DFT results

[r2SCAN+rVV10] rhombohedral Ag₂CrBr₆ (space group No. 148), free-standing 2D crystal, 1 layer: density of states within about 0.2 eV of the Fermi level = 0.762 states/eV per atom, spin polarisation near the Fermi level = 57.25 %, largest spin moment on one atom = 3.038 μB
[v2-sregTM] tetragonal HfTe₄ (space group No. 124): density of states within about 0.2 eV of the Fermi level = 0.203 states/eV per atom
[r2SCAN meta-GGA] tetragonal CaCoPdGe₂(100) surface (space group No. 119), 6.1 Å film: density of states within about 0.2 eV of the Fermi level = 0.457 states/eV per atom, spin polarisation near the Fermi level = 0.65 %
[r2SCAN meta-GGA] tetragonal CaMnIrGe₂(100) surface (space group No. 119), 4.0 Å film: density of states within about 0.2 eV of the Fermi level = 0.583 states/eV per atom, spin polarisation near the Fermi level = 8.74 %, largest spin moment on one atom = 4.063 μB
[r2SCAN meta-GGA] Mg₂HfZn₃, slab model of the (101) surface, about 12 Å thick ({310} on the underlying cubic axes), with Li for the outermost Mg: density of states within about 0.2 eV of the Fermi level = 0.511 states/eV per atom
[BEEF-vdW] monoclinic MgGa₅(110) surface (space group No. 12), 11.0 Å film (remark: doubtful): density of states within about 0.2 eV of the Fermi level = 0.372 states/eV per atom
[DFT-LDA] tetragonal La₂Rh₂In (space group No. 127) (remark: doubtful): density of states within about 0.2 eV of the Fermi level = 0.582 states/eV per atom
[DFT (PBEsol)] Pt2GaSi (space group P21/m), (001) surface, 18.7 Å film: density of states within about 0.2 eV of the Fermi level = 0.301 states/eV per atom
[r2SCAN meta-GGA] hexagonal Mg₃RhCu₂In₃ (space group No. 189) (remark: doubtful): density of states within about 0.2 eV of the Fermi level = 0.339 states/eV per atom
[r2SCAN-L] tetragonal Ti₃RuZn₂ (space group No. 123): density of states within about 0.2 eV of the Fermi level = 0.448 states/eV per atom
[DFT (PBEsol)] monoclinic AuZn₅(010) surface (space group No. 11), 12.0 Å film (remark: doubtful): density of states within about 0.2 eV of the Fermi level = 0.270 states/eV per atom
[r2SCAN+SOC] tetragonal RuAl₈(110) surface (space group No. 139), 11.9 Å film: density of states within about 0.2 eV of the Fermi level = 0.461 states/eV per atom